Computed values

* Pd3In7 [Im-3m], Pt replacing Pd, 1 out of 12: r2SCAN meta-GGA substitution energy -0.25 eV
* CuIrS2(11-20) surface [R-3m], 10.7 Å thick layer: HSE06 hybrid DFT calculated band gap 1.13 eV
* ScSeCl, neutral antisite Cl on the Se sublattice in a sheet, 36-atom simulation cell: r2SCAN+D3(BJ)-ATM work function 4.57 eV
* Y2V2O7(1 1 0) surface [C2/m], 10.7 Å thick layer: r2SCAN meta-GGA mean distance to the nearest neighbour 1.842 Å, distance between the film's outermost nuclei 9.724 Å, shortest distance between two atoms 1.694 Å
* Sc3NbPd12 [P4/mmm], neutral antisite Sc on the Pd sublattice (site 1 of 5), 32-atom supercell, elemental reference states: DFT (PBEsol) defect formation energy 0.89 eV
* Sr3NbFe2O9 [P-3m1]: v2-sregTM density of states within about 0.4 eV of the Fermi level 0.233 states/eV per atom, spin polarisation near the Fermi level -49.89 %, largest spin moment on one atom 3.132 μB
* Mo2VReS8 [Cm], Sb replacing S (site 6 of 8), 1 out of 16: HISS density of states within about 0.4 eV of the Fermi level 0.157 states/eV per atom
* TaBSe [R-3m], neutral Ta vacancy, 24-atom cell, from the pure elements: HSE06+D3(BJ) (remark: doubtful: it includes the strain energy of another functional's geometry) defect formation energy 6.12 eV
* CdHg4Se2Te3 [I-4m2], (100) surface, 4.5 Å film: r2SCAN meta-GGA ionization energy 5.38 eV
* AgCu2(0001) surface [P3_112], 13.0 Å thick layer: r2SCAN+SOC (remark: doubtful: it includes the strain energy of another functional's geometry) surface energy 1.19 J/m2
* In2TiF6(0 1 0) surface [C2/m], 3.8 Å thick layer: HSEsol calculated band gap 3.68 eV
* rock-salt InAs [Fm-3m], Zr substituting for In, 1 in 16: DFT (PBEsol) (remark: doubtful) substitution energy -1.53 eV
* Cu4C4N4SeS3 [Cm]: r2SCAN meta-GGA energy of formation 0.12 eV/atom
* PbCdS2 [P1]: HISS calculated widest gap near the Fermi level 1.958 eV, calculated gap between filled and empty levels 1.958 eV
* Cd8S3Se3Te2 [Pm], neutral Se vacancy (site 1 of 2), 32-atom cell, from the pure elements: PBEsol+D3 (remark: doubtful: it includes the strain energy of another functional's geometry) defect formation energy 3.12 eV
* Mg2MoInO6 [R3]: DFT-LDA (remark: doubtful: the moment doesn't fit the electron count, so bands are partly filled on this k-mesh) largest spin moment on one atom 0.670 μB
* Pd5Te(0 1 0) surface [C2/m], 7.9 Å thick layer: vdW-DF-cx calculated band gap 0.00 eV; vs measured: bulk Pd5Te (phase not stated): band gap 0 eV (a metal, no gap)
* Ti2RhPtCu2Al2 [P-4m2]: r2SCAN meta-GGA lattice constant a 4.291 Å, lattice constant c 6.104 Å, density 8.494 g/cm³, mean distance to the nearest neighbour 2.625 Å, mean distance from Cu to its 8 nearest neighbours 2.633 Å
* SrNi2Al9 [P6/mmm]: HSE06 hybrid DFT density of states within about 0.4 eV of the Fermi level 0.290 states/eV per atom
* MoMnFeAl(1 1 0) surface [F-43m], 8.2 Å thick layer: r2SCAN meta-GGA (remark: doubtful) work function 4.67 eV
* Au2Cu4Sn5Bi [P3m1], neutral Sn vacancy (site 3 of 5), 36-atom cell: DFT (PBEsol) density of states within about 0.4 eV of the Fermi level 0.372 states/eV per atom
* YZn6Ga2 [P4/mmm], La substituting for Y, 1 in 4: DFT (PBEsol) (remark: doubtful) substitution energy -0.23 eV
* AgHg2BS4 [Pmn2_1], Cl replacing S (site 3 of 3), 1 out of 16: HSE06 hybrid DFT substitution energy 0.78 eV
* CrPd4, thin (001)-oriented layer, ~8 Å thick, outermost Cr replaced by Ta: PBEsol+DMFT largest lasting moment of a d shell in the paramagnet 4.385 μB, largest instantaneous moment of a d shell 4.460 μB